| formula | theory | remark | density [g/cm³] | Young's modulus [GPa] | mean coordination of the cations | mean bond length [Å] | formation energy [eV/atom] |
|---|---|---|---|---|---|---|---|
| Al-Si-Y-O-N glass (cation ratio Al:Si:Y = 40:30:30, N/(N+O) = 0.12) | r2SCAN+rVV10 | a learned potential made the glass | 3.617 | 111 | 4.84 | 1.971 | -3.09 |